Simulation summary

DFT-r2SCAN run on CuAg3Zn2Ge2Se8 (C2) finished: ΔE_mix vs. I-42m Ag2ZnGeSe4 and I-42m Cu2ZnGeSe4 = 9.118 meV atom⁻¹
PET-OMat-S (machine-learned potential) run on CuAgZnGeSe4 (C2, #5) finished: ΔE_mix vs. I-42m Ag2ZnGeSe4 and I-42m Cu2ZnGeSe4 = 6.352 meV atom⁻¹